First-principles data

AsOF (P21) / r²SCAN+rVV10 / me* (DOS) 2.0 m_0 / effective density of states in the conduction band at 300 K 6.9e+19 cm⁻³ / E_CB2 − E_CB1 0.53 eV / hole effective mass mp* 2.1 m_0 / effective hole mass for density of states calculations 3.6 m_0 / effective density of states in the valence band at 300 K 1.7e+20 cm⁻³